DFT results

Within HISS, the (100) facet of BaO3Pd in #12 (14.6 Å thick film) is found to have an E_vac − E_VBM of 5.68 eV.
Within vdW-DF, the (100) facet of Ba2ClInO3 in #129 (6.3 Å thick film) is found to have an E_vac − E_VBM of 4.20 eV.
The (100) facet of strontium trisulfide in #41 (6.7 Å thick film) was studied in r²SCAN, where its E_vac − E_VBM equals 4.90 eV.
Within GGA-PBEsol, the (11-20) surface of LaLuO3 in P3m1 (7.5 Å film) is found to have an E_vac − E_VBM of 4.20 eV.
Within PBEsol+D3(BJ), the (0001) facet of lanthana in #167 (5.1 Å thick film) is found to have an E_vac − E_VBM of 3.27 eV.
Within HSE12+SOC, the (010) facet of Br2ClInSr in #11 (11.8 Å thick film) is found to have an E_vac − E_VBM of 6.33 eV.
The (10-10) surface of NaGeSb in P63mc (7.0 Å film) was studied in MS-PBEl, where its E_vac − E_VBM equals 3.72 eV.
The (100) facet of As2BGa2Sb in #44 (3.9 Å thick film) was studied in r²SCAN, where its E_vac − E_VBM equals 5.39 eV.